## W at the coincidence interface of Mo(110) with N-terminated TiN(111), most stable site, one solute atom per 0.98 nm², matched at 14:13 surface cells, rotated by 0.8°, TiN strained by 0.2% and -2.7%
r2SCAN meta-GGA results
remark: an idealized interface, with no sites tried inside the TiN
smallest W-Mo spacing around the W solute: 2.70 angstrom
smallest W-N spacing around the W solute: 3.62 angstrom
W solute charge from Bader analysis: -0.17 e
magnetic moment of the W solute (Hirshfeld): 0.00 Bohr magnetons
Voronoi volume of the W solute: 15.9 Å3